crystal; space group; system; theory; remark; surface energy [J/m^2]
HgGeSe (100); Pmn21; film thickness 11.6 Å; DFT-PBEsol; -; 0.26
NbW3Mo8 (010); Cmmm; film thickness 9.4 Å; vdW-DF; doubtful: it includes the strain energy of another functional's geometry; 3.25
FrRb2Br3 (10-10); P-3m1; film thickness 12.8 Å; r2SCAN+SOC; doubtful: it includes the strain energy of another functional's geometry; 0.30
lautite (CuAsS); Pnma; (110) surface, 3.6 Å film; vdW-DF-cx; doubtful: it includes the strain energy of another functional's geometry; 0.77
Y4Au5In; P4/mmm; (110) surface, 10.0 Å film; PET-MAD-S 1.6 (machine-learned potential); -; 0.95
La2RuZn4 (100); P4/nmm; film thickness 7.1 Å; optPBE-vdW; doubtful: it includes the strain energy of another functional's geometry; 0.96
Y2PdSe (11-20); R-3m; film thickness 5.9 Å; SevenNet-l3i5 (machine-learned potential); -; 0.80
PtAuAgZn (110); P4mm; film thickness 8.1 Å; DFT-PBEsol; -; 1.46
V2IrC (11-20); R3m; film thickness 7.1 Å; HSEsol; doubtful: it includes the strain energy of another functional's geometry; 3.66
Hf2ZrTiN4 (11-20); R-3m; film thickness 4.7 Å; r2SCAN+rVV10; -; 3.28
SrIrCuO5 (110); C2/c; film thickness 10.1 Å; MACE-MPA-0 (machine-learned potential); -; 0.60
Li2AcBS4 (100); I-42m; film thickness 15.8 Å; r2SCAN+D3(BJ)-ATM; -; 0.94
L12 NbRh3 (111); -; film thickness 6.7 Å; SevenNet-l3i5 (machine-learned potential); -; 1.87
ScHfP2 (110); I41/amd; film thickness 5.5 Å; DFT-PBEsol; -; 1.85
La3CoBi (100); I4/mcm; film thickness 14.9 Å; DFT-PBEsol; -; 0.85
Hf3Au5; P4/mmm; (110) surface, 9.9 Å film; DFT-PBEsol; -; 1.42
TiIn (110); Pmma; film thickness 10.2 Å; DFT-PBEsol; -; 1.46
Si2CGe (010); C2/m; film thickness 3.5 Å; DFT (LDA); doubtful: it includes the strain energy of another functional's geometry; 0.84
CaNiSi2 (11-20); P63/mmc; film thickness 5.8 Å; DFT (LDA); doubtful: it includes the strain energy of another functional's geometry; 1.38
LiPF6; Fm-3m; (110) surface, 12.9 Å film; DFT-HSE06; -; 0.18
WMoIrAg (010); Pmm2; film thickness 6.7 Å; MACE-MPA-0 (machine-learned potential); -; 1.90
RbNbAsO5Cl (100); P4/nmm; film thickness 6.7 Å; r2SCAN+D3(BJ)-ATM; -; 0.50
B2PSb (11-20); R3m; film thickness 6.9 Å; PET-OMat-S+D3(BJ) (machine-learned potential); -; 1.45
CsAg3Se2 (100); C2/m; film thickness 15.2 Å; DFT-r2SCAN; -; 0.45
YRh2GaSi (100); P4/nmm; film thickness 8.1 Å; r2SCAN+SOC; doubtful: it includes the strain energy of another functional's geometry; 1.62
Fe3RhCo2 (110); P4/mmm; film thickness 8.1 Å; DFT-r2SCAN; doubtful: it includes the strain energy of another functional's geometry; 2.39
potassium hexafluoroiridate(V); R-3m; (11-20) face, film thickness 3.8 Å; r2SCAN+rVV10; -; 0.19
Fe5Ge (11-20); P-3m1; film thickness 4.0 Å; SevenNet-0 (machine-learned potential); -; 1.70
Hf5CN4 (100); C2/m; film thickness 9.2 Å; DFT-PBEsol; -; 2.84
YTi2Ga2 (100); I4/mmm; film thickness 4.0 Å; PBEsol+SOC; doubtful: it includes the strain energy of another functional's geometry; 1.67
NbCuAl (100); I4mm; film thickness 7.2 Å; BEEF-vdW; doubtful: it includes the strain energy of another functional's geometry; 2.23
InAl2P3 (010); Cc; film thickness 17.8 Å; WC; doubtful: it includes the strain energy of another functional's geometry; 0.87